DFT results

[RPBE//rev-vdW-DF2] NH(ads) on Ru(10-11), periodic surface cell of 0.93 square nanometres (remark: at best metastable in rev-vdW-DF2; lies above a mixture of thinner and denser layers in rev-vdW-DF2): average formation energy per adsorbate at a coverage of 14.0 nm⁻², relative to gas-phase NH₃ and H₂ = 0.64 eV
[r2SCAN+rVV10//rev-vdW-DF2] layer of atomic nitrogen adsorbed on the silicon-terminated (10-11) face of hexagonal MoSi₂, periodic surface cell of 1.07 square nanometres (remark: not checked against measurements; the surface itself rearranges; a forced packing, past saturation): mean reaction energy per adsorbate for forming the adlayer from N₂(g), at 15.0 nm⁻² = -0.80 eV
[optB88-vdW//rev-vdW-DF2] HCOO(ads) on Mo(321), periodic surface cell of 1.11 square nanometres: average formation energy per adsorbate at a coverage of 0.9 nm⁻², relative to gas-phase H₂O, CH₄ and H₂ = -0.59 eV, average formation energy per adsorbate at a coverage of 2.7 nm⁻², relative to gas-phase H₂O, CH₄ and H₂ = -0.62 eV, average formation energy per adsorbate at a coverage of 3.6 nm⁻², relative to gas-phase H₂O, CH₄ and H₂ = -0.49 eV, average formation energy per adsorbate at a coverage of 5.4 nm⁻², relative to gas-phase H₂O, CH₄ and H₂ = -0.39 eV, average formation energy per adsorbate at a coverage of 8.1 nm⁻², relative to gas-phase H₂O, CH₄ and H₂ = 0.00 eV, average formation energy per adsorbate at a coverage of 9.0 nm⁻², relative to gas-phase H₂O, CH₄ and H₂ = 0.18 eV